Computed values

Heusler TiNi2Ga by vdW-DF-C09 -> near-Fermi-level density of states (DOS, window half-width ≈ 0.2 eV) 0.832 states/eV per atom, mean Fermi speed 2.891 10⁵ m/s
cubic In1 O6 Sr2 V1 (space group Fm-3m, No. 225) by PBE0 -> calculated minimum direct band gap 3.920 eV
Fe6Al2SnSi3 (space group P3m1) by PBEsol -> near-Fermi-level density of states (DOS, window half-width ≈ 0.4 eV) 0.654 states/eV per atom, spin polarisation of the electronic states near the Fermi level -56.62 %, max. atomic spin moment ms 1.452 μB
tetragonal ordered Zr0.5Ti0.5O2 (space group P-4m2, No. 115) by PBEsol (remark: doubtful) -> average electron effective mass 1.00 m0
orthorhombic Co1 Fe3 Ni8 (space group Pmmm, No. 47), (100) biaxial strain, ε = -1.5% by PBEsol -> magnetization M 1.21 Bohr magnetons per atom
Zr2TiMoSe8 (space group P2/m), -1.5% uniaxial strain along [010] by PBE+D3(BJ) -> largest Se–ligand distance in the first coordination shell 2.670 Å, avg. transverse strain εT 0.345 %
TaNbC2 (space group P4/mmm), at 5 GPa by PBE -> near-Fermi-level density of states (DOS, window half-width ≈ 0.2 eV) 0.331 states/eV per atom, mean Fermi speed 8.717 10⁵ m/s
monoclinic Ge1 O6 Si2 (space group C2, No. 5), (001) biaxial strain, ε = +3.6% by PBEsol -> calculated band gap 4.39 eV
MgCu2-type ZrW2, +1.2% [111] uniaxial strain by PET-MAD-S 1.6 (machine-learned potential) -> energy difference ΔE with respect to the unstrained lattice 2.312 meV per atom, axial stress under uniaxial loading (tensile positive) 3.264 GPa
cubic perovskite CaHfO3 (space group Pm-3m, No. 221) by PBE0 -> calculated minimum direct band gap 6.475 eV
monoclinic Co1 Ni2 Ru1 (space group C2/m, No. 12) by PET-OMat-S (machine-learned potential) -> frequency of the lowest Γ-point optical mode (negative values denote imaginary frequencies) 130.8 cm-1
orthorhombic Co3 Mo1 Pd2 Si3 (space group Amm2, No. 38) by WC -> near-Fermi-level density of states (DOS, window half-width ≈ 0.2 eV) 0.732 states/eV per atom
hexagonal Ag1 Ni1 (space group P-6m2, No. 187) by EAM (force field) -> bulk elastic modulus 126 GPa
monoclinic Ge1 Ni1 Pt3 Si3 (space group Pm, No. 6), [001]–[010] shear strain: +2.25% by PBEsol -> average distance from each atom to its closest neighbor 2.376 Å, minimum distance from Pt to its nearest neighbors 2.345 Å, largest Pt–ligand distance in the first coordination shell 2.973 Å
tetragonal Co4 Ni1 Ru5 (space group P4/mmm, No. 123) by r2SCAN+rVV10 -> magnetization M 1.28 Bohr magnetons per atom
monoclinic Cd3 Ge1 In2 O8 (space group Cm, No. 8), -1% [100] uniaxial strain by LDA -> average volume per atom 13.1 Å^3/atom